| Formula | Symmetry | System | Theory | Result |
|---|---|---|---|---|
| orthorhombic La2Pt4AlSi3 | C222 | - | DFT (r2SCAN) | a-axis lattice constant 6.072 Å; lattice parameter b 6.074 Å; lattice parameter c 10.05 Å |
| cubic nickel aluminate (NiAl2O4) | Fd-3m | magnesium replacing nickel (MgNi), 1 out of 4 | DFT-PBEsol | a-axis lattice constant 8.079 Å; mean dopant–neighbour distance over the 4 closest atoms 1.946 Å; relative change in mean atomic volume 0.371 % |
| hexagonal CrPdAs | P-62m | - | DFT (r2SCAN) | a-axis lattice constant 6.626 Å; lattice parameter c 3.686 Å |
| rhombohedral IrPt2Sn4 | R-3m | - | DFT (r2SCAN) | a-axis lattice constant 4.244 Å; lattice parameter c 28.29 Å; mass density 11.93 g/cm³; avg. NN distance r_NN 2.689 Å; shortest interatomic contact 2.654 Å |
| triclinic Pb2Cd6Se5Te3 | P1 | - | DFT (r2SCAN) | a-axis lattice constant 4.466 Å; lattice parameter b 8.474 Å; lattice parameter c 14.63 Å |
| orthorhombic Sn2CN2O | Pccn | phosphorus replacing oxygen (PO), 1 out of 8 | DFT (r2SCAN) | a-axis lattice constant 5.398 Å; lattice parameter b 13.74 Å; lattice parameter c 5.804 Å; mean dopant–neighbour distance over the 4 closest atoms 2.568 Å; relative change in mean atomic volume 4.888 % |
| rhombohedral K3TaSeTe3 | R3m | titanium replacing tantalum (TiTa), 1 out of 4 | DFT (r2SCAN) | a-axis lattice constant 12.16 Å; lattice parameter c 7.092 Å; mean dopant–neighbour distance over the 4 closest atoms 2.569 Å; relative change in mean atomic volume -0.584 % |
| orthorhombic Y3Si | Pnma | - | DFT (r2SCAN) | a-axis lattice constant 7.721 Å; lattice parameter b 9.198 Å; lattice parameter c 6.319 Å; mass density 4.364 g/cm³; avg. NN distance r_NN 2.943 Å; shortest interatomic contact 2.926 Å |